am-HfO2 with a surface OH concentration of 6.7 per nm², surface Hf atom (bonded to 5 O, and to O and Cl of the adsorbate; 3.0 Å below the adsorbate-free surface's top heavy atom) beside reacted SOCl2 (split into ClO2S (with O from the slab, on Hf) and Cl (on Hf)), coverage 0.84 per nm²
functional: r²SCAN+rVV10
remark: one small patch, and a learned potential made the glass; other products may be lower
shortest Hf–O bond length: 2.04 Å
longest Hf–O bond: 2.23 Å
surface–adsorbate Hf–O bond length: 2.16 Å
surface–adsorbate Hf–Cl bond length: 2.81 Å